DFT results

Compound; Space group; System; Theory; Remark; Result
(1 1 0) intermetallic Ti2Pd2GaBi surface; I-42d, #122; 6.5-Å-thick slab; optB88-vdW; -; work function 4.17 eV
(11-20) iron(II) carbodiimide surface; P63/mmc, #194; 6.1-Å-thick slab; HSE; "not the ground state; doubtful"; computed band gap 1.49 eV
intermetallic WRh2; I41/amd, #141; -; HSE; -; computed band gap 0.00 eV
barium osmium fluoride BaOsF6; R-3, #148; -; SevenNet-l3i5+D3(BJ) (machine-learned potential); without LO-TO splitting; highest zone-center phonon frequency 607 cm⁻¹